{"compound": "Na2AgCl3", "space_group": "Immm", "system": "+2% biaxial strain in the (001) plane", "method": "GGA-PBEsol", "mean atomic volume [Å3/atom]": 21.7}
{"compound": "orthorhombic AgCs2F3", "space_group": "Immm", "method": "GGA-PBEsol", "mean atomic volume [Å3/atom]": 21.7}
{"compound": "W2SeS2Te", "space_group": "Cm", "system": "+0.5% uniaxial strain along [001]", "method": "r2SCAN+rVV10", "mean atomic volume [Å3/atom]": 20.8}
{"compound": "rhombohedral Sb4Se3", "space_group": "R-3m", "system": "ε_[1-100] = +2%, uniaxial", "method": "HSE06+D3(BJ)", "mean atomic volume [Å3/atom]": 26.6}
{"compound": "rhombohedral NbW", "space_group": "R3", "method": "GGA-PBEsol", "mean atomic volume [Å3/atom]": 16.9}
{"compound": "rhombohedral CdLi4N2", "space_group": "R-3m", "method": "GGA-PBEsol", "mean atomic volume [Å3/atom]": 10.9}
{"compound": "orthorhombic Cs4Br2IClF4", "space_group": "Amm2", "method": "PET-MAD-S 1.6 (machine-learned potential)", "mean atomic volume [Å3/atom]": 31.4}
{"compound": "tetragonal Zn2STe", "space_group": "P-4m2", "system": "ε_[001] = +0.8%, uniaxial", "method": "r²SCAN", "mean atomic volume [Å3/atom]": 23.9}